{"compound": "amorphous InGaZnO4 (cooled at 3 K/ps)", "system": "O atom (bonded to 1 In and 2 Ga; to 1 In, 1 Ga and 2 Zn without the defect; 2.53 Å from the defect) at interstitial H (charge -1; as a hydroxyl; nearest metals Ga at 2.4 Å, In at 2.4 Å, Zn at 2.4 Å, In at 2.7 Å and Ga at 3.4 Å)", "method": "r2SCAN", "remark": "not checked against measurements; a learned potential made the glass; metals trap two of the electrons, and in HSE06 such forms are almost never as stable as charge +1; includes a lasting rearrangement of the glass; without the cell's charged background, about 0.2 eV higher per unit of positive charge; with the core hole its sign may differ", "initial-state O 1s binding-energy shift (relative to its element's mean in the defect-free film) [eV]": -0.03, "initial-state O 1s binding-energy shift (relative to the same atom without the defect) [eV]": -0.39}
{"compound": "amorphous indium zinc oxide with an atomic In:Zn ratio of 1:1", "system": "O atom (bonded to 4 Zn; 3.46 Å from the defect) at an O vacancy (charge 0; the missing O was bonded to 3 In and 1 Zn; nearest metals Zn at 1.8 Å, In at 2.0 Å, In at 2.5 Å, In at 2.7 Å and Zn at 2.8 Å)", "method": "r2SCAN", "remark": "not checked against measurements; a learned potential made the glass; with the core hole its sign may differ", "initial-state O 1s binding-energy shift (relative to its element's mean in the defect-free film) [eV]": -0.24, "initial-state O 1s binding-energy shift (relative to the same atom without the defect) [eV]": 0.04}
{"compound": "a-InGaZnO (In:Ga:Zn = 2:1:2)", "system": "O atom (bonded to 1 In, 1 Ga and 1 Zn; 2.81 Å from the defect) at an O vacancy (charge +2; the missing O was bonded to 2 In, 1 Ga and 1 Zn; nearest metals Zn at 2.0 Å, Ga at 2.4 Å, In at 2.4 Å, In at 2.4 Å and Zn at 3.2 Å)", "method": "r2SCAN", "remark": "not checked against measurements; a learned potential made the glass; includes a lasting rearrangement of the glass; without the cell's charged background, about 0.2 eV higher per unit of positive charge; with the core hole its sign may differ", "initial-state O 1s binding-energy shift (relative to its element's mean in the defect-free film) [eV]": 0.09, "initial-state O 1s binding-energy shift (relative to the same atom without the defect) [eV]": 0.43}
{"compound": "a-InGaZnO (In:Ga:Zn = 1:3:6)", "system": "O atom (bonded to 2 In and 1 Zn; 3.18 Å from the defect) at an O vacancy holding two H (charge +2; as one H on metal and a hydroxyl; the missing O was bonded to 1 Ga and 3 Zn; nearest metals Ga at 1.8 Å, Zn at 2.1 Å, Zn at 2.3 Å, Zn at 2.8 Å and Zn at 3.3 Å)", "method": "r2SCAN", "remark": "not checked against measurements; a learned potential made the glass; the structure isn't a minimum in HSE06; without the cell's charged background, about 0.2 eV higher per unit of positive charge; with the core hole its sign may differ", "initial-state O 1s binding-energy shift (relative to its element's mean in the defect-free film) [eV]": 0.07, "initial-state O 1s binding-energy shift (relative to the same atom without the defect) [eV]": 0.28}
{"compound": "amorphous In-Ga oxide (In:Ga = 2:1)", "system": "O atom (bonded to 2 In and 2 Ga; 3.68 Å from the defect) at an O vacancy holding two H (charge +2; as one H on metal and a hydroxyl; the missing O was bonded to 3 In and 1 Ga; nearest metals In at 2.1 Å, Ga at 2.1 Å, In at 2.4 Å, In at 2.6 Å and In at 3.3 Å)", "method": "r2SCAN", "remark": "not checked against measurements; a learned potential made the glass; without the cell's charged background, about 0.2 eV higher per unit of positive charge; with the core hole its sign may differ", "initial-state O 1s binding-energy shift (relative to its element's mean in the defect-free film) [eV]": 0.62, "initial-state O 1s binding-energy shift (relative to the same atom without the defect) [eV]": 0.14}
{"compound": "amorphous In-Ga-Zn oxide (In:Ga:Zn = 1:1:2)", "system": "O atom (bonded to 2 In, 1 Ga and 1 Zn; 3.09 Å from the defect) at an O vacancy holding two H (charge 0; as two H on metals; the missing O was bonded to 2 In and 2 Zn; nearest metals Zn at 2.1 Å, Zn at 2.2 Å, In at 2.2 Å, In at 2.5 Å and Zn at 3.5 Å)", "method": "r2SCAN", "remark": "not checked against measurements; a learned potential made the glass; with the core hole its sign may differ", "initial-state O 1s binding-energy shift (relative to its element's mean in the defect-free film) [eV]": 0.58, "initial-state O 1s binding-energy shift (relative to the same atom without the defect) [eV]": 0.04}
{"compound": "amorphous In-Ga-Zn oxide (In:Ga:Zn = 4:2:3)", "system": "O atom (neighbours Zn at 2.02 Å (which has 4 O), Zn at 2.04 Å (5 O), In at 2.09 Å (5 O), In at 2.25 Å (6 O); 3.93 Å from the defect) at interstitial H (charge -1; as H on metal; nearest metals In at 1.8 Å, Ga at 2.3 Å, Ga at 2.7 Å, Zn at 2.8 Å and Zn at 3.0 Å)", "method": "r2SCAN", "remark": "not checked against measurements; a learned potential made the glass; usually not the lowest form at this charge; without the cell's charged background, about 0.2 eV higher per unit of positive charge; with the core hole its sign may differ", "initial-state O 1s binding-energy shift (relative to its element's mean in the defect-free film) [eV]": -0.21, "initial-state O 1s binding-energy shift (relative to the same atom without the defect) [eV]": -0.36}
{"compound": "a-InGaZnO (In:Ga:Zn = 1:3:2)", "system": "O atom (bonded to 1 In and 2 Ga; 4.00 Å from the defect) at interstitial H (charge -1; as H on metal; nearest metals In at 1.7 Å, Zn at 1.9 Å, Ga at 2.3 Å, Ga at 2.9 Å and In at 3.3 Å)", "method": "r2SCAN", "remark": "not checked against measurements; a learned potential made the glass; usually not the lowest form at this charge; without the cell's charged background, about 0.2 eV higher per unit of positive charge; with the core hole its sign may differ", "initial-state O 1s binding-energy shift (relative to its element's mean in the defect-free film) [eV]": -0.29, "initial-state O 1s binding-energy shift (relative to the same atom without the defect) [eV]": 0.04}
{"compound": "amorphous In-Ga-Zn oxide (In:Ga:Zn = 2:1:1)", "system": "O atom (bonded to 1 In, 1 Ga and 2 Zn; 3.26 Å from the defect) at an O vacancy (charge 0; the missing O was bonded to 2 In and 2 Zn; nearest metals Zn at 1.6 Å, In at 1.9 Å, In at 2.2 Å, Zn at 2.4 Å and In at 3.5 Å)", "method": "r2SCAN", "remark": "not checked against measurements; a learned potential made the glass; with the core hole its sign may differ", "initial-state O 1s binding-energy shift (relative to its element's mean in the defect-free film) [eV]": 0.10, "initial-state O 1s binding-energy shift (relative to the same atom without the defect) [eV]": 0.28}
{"compound": "a-InGaZnO (In:Ga:Zn = 3:2:1)", "system": "O atom (bonded to 3 In and 1 Ga; 3.33 Å from the defect) at interstitial H (charge +1; as a hydroxyl; nearest metals Ga at 2.4 Å, In at 2.6 Å, Zn at 2.6 Å, Ga at 2.8 Å and In at 3.1 Å)", "method": "r2SCAN", "remark": "not checked against measurements; a learned potential made the glass; without the cell's charged background, about 0.2 eV higher per unit of positive charge; with the core hole its sign may differ", "initial-state O 1s binding-energy shift (relative to its element's mean in the defect-free film) [eV]": 0.31, "initial-state O 1s binding-energy shift (relative to the same atom without the defect) [eV]": 0.12}
{"compound": "a-InGaZnO (In:Ga:Zn = 10:1:1)", "system": "O atom (neighbours In at 2.15 Å (which has 6 O), In at 2.22 Å (6 O), In at 2.26 Å (6 O), In at 2.34 Å (5 O); 3.87 Å from the defect) at an O vacancy (charge +2; the missing O was bonded to 3 In and 1 Zn; nearest metals In at 2.5 Å, In at 2.5 Å, In at 2.6 Å, Zn at 2.7 Å and In at 3.3 Å)", "method": "r2SCAN", "remark": "not checked against measurements; a learned potential made the glass; without the cell's charged background, about 0.2 eV higher per unit of positive charge; with the core hole its sign may differ", "initial-state O 1s binding-energy shift (relative to its element's mean in the defect-free film) [eV]": 0.18, "initial-state O 1s binding-energy shift (relative to the same atom without the defect) [eV]": 0.42}
{"compound": "In2O3 in the amorphous phase", "system": "O atom (bonded to 4 In; 2.70 Å from the defect) at an O vacancy holding two H (charge +2; as one H on metal and a hydroxyl; the missing O was bonded to 4 In; nearest metals In at 2.1 Å, In at 2.5 Å, In at 2.8 Å, In at 2.9 Å and In at 3.5 Å)", "method": "r2SCAN", "remark": "not checked against measurements; a learned potential made the glass; without the cell's charged background, about 0.2 eV higher per unit of positive charge; with the core hole its sign may differ", "initial-state O 1s binding-energy shift (relative to its element's mean in the defect-free film) [eV]": -0.03, "initial-state O 1s binding-energy shift (relative to the same atom without the defect) [eV]": -0.15}
{"compound": "amorphous In-Ga oxide (In:Ga = 3:1)", "system": "O atom (bonded to 3 In; 3.54 Å from the defect) at an O vacancy (charge 0; the missing O was bonded to 3 In and 1 Ga; nearest metals Ga at 1.6 Å, In at 1.9 Å, In at 2.4 Å, In at 2.5 Å and In at 3.7 Å)", "method": "r2SCAN", "remark": "not checked against measurements; a learned potential made the glass; with the core hole its sign may differ", "initial-state O 1s binding-energy shift (relative to its element's mean in the defect-free film) [eV]": -0.30, "initial-state O 1s binding-energy shift (relative to the same atom without the defect) [eV]": 0.05}
{"compound": "amorphous gallium zinc oxide with an atomic Ga:Zn ratio of 5:1", "system": "O atom (bonded to 3 Ga; 3.15 Å from the defect) at an O vacancy (charge 0; the missing O was bonded to 3 Ga; nearest metals Ga at 1.4 Å, Ga at 1.5 Å, Ga at 2.1 Å, Ga at 3.2 Å and Ga at 3.3 Å)", "method": "r2SCAN", "remark": "not checked against measurements; a learned potential made the glass; with the core hole its sign may differ", "initial-state O 1s binding-energy shift (relative to its element's mean in the defect-free film) [eV]": -0.46, "initial-state O 1s binding-energy shift (relative to the same atom without the defect) [eV]": -0.08}
{"compound": "amorphous gallium zinc oxide with an atomic Ga:Zn ratio of 1:5", "system": "O atom (bonded to 1 Ga and 2 Zn; 3.25 Å from the defect) at an O vacancy holding one H (charge -1; as H on metal; the missing O was bonded to 2 Ga and 1 Zn; nearest metals Ga at 1.7 Å, Zn at 1.8 Å, Ga at 2.5 Å, Zn at 3.1 Å and Zn at 3.3 Å)", "method": "r2SCAN", "remark": "not checked against measurements; a learned potential made the glass; metals trap two of the electrons, and in HSE06 such forms are almost never as stable as charge +1; without the cell's charged background, about 0.2 eV higher per unit of positive charge; with the core hole its sign may differ", "initial-state O 1s binding-energy shift (relative to its element's mean in the defect-free film) [eV]": -0.44, "initial-state O 1s binding-energy shift (relative to the same atom without the defect) [eV]": 0.06}